Calculated properties

crystal, symmetry, method, remark, enthalpy of formation [eV/atom]
SbGaNAs, P3m1, PBEsol, -, 0.25
niobium zirconium titanium nitride Nb2ZrTi2N5, Cm, r²SCAN, doubtful: it includes the strain energy of another functional's geometry, -1.58
Sr2SbVO6, P4/mmm, PBEsol, -, -2.45
iron germanide Fe3Ge, Pm-3m, SevenNet-l3i5 (machine-learned potential), -, -0.17